First-principles data

Compound; System; Functional; Al-As distance (bond to the leaving group) [Å]
Int2 (AlCl2(H2O)-AsH2 + HCl, Al–As cleavage, AlAs cluster model, aq.); "3 further explicit waters, etchant at 1 mol/L, its parts already together, a path on which the metal first binds the new group; at this point: with the bond whole and a new group other than water on the metal"; B3LYP-D4/C-PCM; 2.700